Ir2MgPdY3Zn2 (Amm2) was studied in r2SCAN, where its Y 4d contribution to N(E_F) in states per eV per Y atom equals 0.85, its Ir 5d contribution to N(E_F) in states per eV per Ir atom equals 0.40, its Pd 4d contribution to N(E_F) in states per eV per Pd atom equals 0.12 and its Zn 3d contribution to N(E_F) in states per eV per Zn atom equals 0.010.